Simulation summary

compound  space group  case  functional  mean distance to the nearest neighbour [Å]  shortest distance from Mg to its first shell of neighbours [Å]  longest distance from Mg to its first shell of neighbours [Å]
Mg3Cd  #221  ε = +2.4% along [001], all other strain components zero  PBEsol  3.114  3.114  3.151